Calculated properties

Task: estimate the r2SCAN+rVV10 result for TlAg3Br2Cl6 [C2/m].
Answer: average Bader charge of Tl 1.36 e, average Bader charge of Ag 0.73 e, average Bader charge of Br -0.31 e and average Bader charge of Cl -0.49 e

Task: estimate the r2SCAN+rVV10 result for C₁₇H₁₅NO₂S [P1̄].
Answer: calculated minimum direct band gap 2.90 eV